Computed values

| Crystal | System | Method | Remark | Photon energy at which the O K-edge absorption cross section first reaches 0.25 Mb [eV] | O K-edge XAS intensity-weighted average energy (IWAE, 528–548 eV) [eV] | O K-edge XAS peak position (1st of 4 peaks) [eV] | Position of the 2nd of 4 oxygen K-edge absorption peaks [eV] | E_peak (O K-edge absorption, peak 3 of 4) [eV] | O K-edge XANES peak energy (peak 4 of 4) [eV] |
|---|---|---|---|---|---|---|---|---|---|
| low-density non-crystalline InGaZnO4 (mass density 5.24 g/cm³) | O atom (neighbours Zn at 1.87 Å (which has 3 O), Zn at 1.92 Å (4 O), Zn at 1.92 Å (4 O)), no defects, quench #8, broadening = 1 eV, energy calibrated to expt. ZnO peak | r2SCAN with a full core hole | such values missed their lab check; a learned potential made the glass | 531.22 | 538.28 | 534.2 | 537.5 | 539.1 | 545.6 |